## barium aluminum silver oxide (Ba2AlAgO4) (P4/mmm, No. 123)
LMBJ results
remark: doubtful
hole eff. mass (directional harmonic avg.): 1.226 mₑ

## zinc monoselenide (P42/mnm, No. 136)
DFT (LDA) results
hole eff. mass (directional harmonic avg.): 0.328 mₑ
experimental value: ZnSe (F-43m): hole mass = 0.6 m_e (density-of-states)

## AlO (P41212), on the lattice of GaO
DFT (LDA) results
hole eff. mass (directional harmonic avg.): 2.322 mₑ

## P4SeO7 (P-1, No. 2), P = 2 GPa
rev-vdW-DF2 results
remark: doubtful
hole eff. mass (directional harmonic avg.): 2.534 mₑ

## gold tantalum fluoride (AuTaF6) (P42/mcm, No. 132)
DFT-PBEsol results
remark: doubtful
hole eff. mass (directional harmonic avg.): 2.188 mₑ

## carbon bisulfide (P42/mnm, No. 136), (001) plane strained biaxially by +1.5%
rVV10 results
remark: doubtful
hole eff. mass (directional harmonic avg.): 1.178 mₑ

## cubic perovskite strontium metasilicate
WC results
remark: doubtful
hole eff. mass (directional harmonic avg.): 0.869 mₑ

## lithium mercury thallium sulfide (LiHg2TlS4) (I-42m, No. 121)
DFT-PBEsol results
hole eff. mass (directional harmonic avg.): 0.213 mₑ
shear modulus (VRH average): 14.14 GPa
aggregate Young's modulus Y (VRH): 38.42 GPa
elastic tensor component C11: 53.70 GPa
elastic tensor component C12: 40.36 GPa